Computed values

Q: What does a mean-field microkinetic model on r2SCAN+rVV10//rev-vdW-DF2 (worse than guessing on published processes) give for the Mo(EtBz)2/O2 thermal ALD process for Mo on Mo(111) (doses: 10 Pa for 2 s then 100 Pa for 10 s, with 5 s purges, PhEt: ethylbenzene) (remark: this model missed its lab check; the growth of metal is probably false, as such processes give oxides; the precursor already loosens a ligand as it lands; the model has no sink for the precursor's carbon, so any that stays limits growth; saturation is unsure, as dense layers rebuild the surface; near this end, growth that counts as self-limited may still rise with the dose)?
A: The lowest deposition temperature within the ALD window, scanned from 50 to 400 °C is 375 °C.

Q: What does a mean-field microkinetic model on rev-vdW-DF2 (worse than guessing on published processes) give for thermal ALD of Ru on Ru(0001) from Ru(hfac)2(CO)2, then H2O (doses: 10 Pa for 2 s then 100 Pa for 10 s, with 5 s purges, hfac: hexafluoroacetylacetonate) (remark: this model missed its lab check; the model has no sink for the precursor's carbon, so any that stays limits growth; rests on which adsorbates are assumed to crowd each other; the precursor may go on decomposing, so the real window may end far lower; the film may be impure)?
A: The lowest deposition temperature within the ALD window, scanned from 50 to 400 °C is 275 °C.

Q: What does a mean-field microkinetic model on rev-vdW-DF2 (worse than guessing on published processes) give for the thermal MoSi2 ALD cycle MoF5/purge/SiH2I2/purge on Si-terminated hex-MoSi2(10-11) (doses: 10 Pa for 2 s then 100 Pa for 10 s, with 5 s purges) (remark: this model missed its lab check; some by-products' volatility is assumed; saturation is unsure, as dense layers rebuild the surface; rests on which adsorbates are assumed to crowd each other; a dose's limit may be the assumed depth at some temperatures)?
A: The lowest deposition temperature within the ALD window, scanned from 50 to 400 °C is 350 °C and the ALD window upper limit (scan range 50–400 °C) is 400 °C.

Task: estimate the result of a mean-field microkinetic model on optB88-vdW//rev-vdW-DF2 (worse than guessing on published processes) for thermal ALD of Ir on Ir(211) from Ir(acac)3, then NH3 (doses: 10 Pa for 2 s then 100 Pa for 10 s, with 5 s purges, acac: acetylacetonate) (remark: this model missed its lab check; every site acts as a step edge in the model; the model has no sink for the precursor's carbon, so any that stays limits growth).
Answer: lowest deposition temperature within the ALD window, scanned from 50 to 400 °C 275 °C

Task: estimate the result of a mean-field microkinetic model on RPBE//rev-vdW-DF2 (worse than guessing on published processes) for thermal ALD of Ni on Ni(111) from Ni(tmeda)Cl2, then NH3, then H2 (doses: 10 Pa for 2 s then 100 Pa for 10 s then 100 Pa for 10 s, with 5 s purges, tmeda: tetramethylethylenediamine) (remark: this model missed its lab check; the model has no sink for the precursor's carbon, so any that stays limits growth; the precursor may be bound too weakly, as this method favours another spin).
Answer: lowest deposition temperature within the ALD window, scanned from 50 to 400 °C 325 °C

Q: What does a mean-field microkinetic model on r2SCAN+rVV10//rev-vdW-DF2 (worse than guessing on published processes) give for Cu deposition on the (111) face of Cu via thermal ALD half-cycles of Cu(acac)2 and CH3CH(CH3)OH (doses: 10 Pa for 2 s then 100 Pa for 10 s, with 5 s purges, acac: acetylacetonate) (remark: this model missed its lab check; the precursor already loosens a ligand as it lands; the model has no sink for the precursor's carbon, so any that stays limits growth)?
A: The lowest deposition temperature within the ALD window, scanned from 50 to 400 °C is 225 °C.